* MoSSe/MoSe2 heterobilayer with AbA BcB stacking (top layer Se-Mo-S from the bottom up), atomic planes listed from the bottom, A/B/C for anions, layers strained to share one in-plane unit cell: optB86b-vdW (remark: not checked against measurements) electrostatic potential step (vacuum above minus below) -789.0 mV, interlayer shear mode of rigid layers 17.9 cm-1, interlayer breathing mode of rigid layers 30.3 cm-1
* an O vacancy near the interface of SiO2 on Si(111), 2.5 Å into the amorphous SiO2 from interface 2, at a site bonded to 2 Si: DFT (r2SCAN) (remark: one site in one model; one charge is only metastable; the same calculation in HSE06 missed its lab check) transition level above valence band of Si (+2/0) -1.13 eV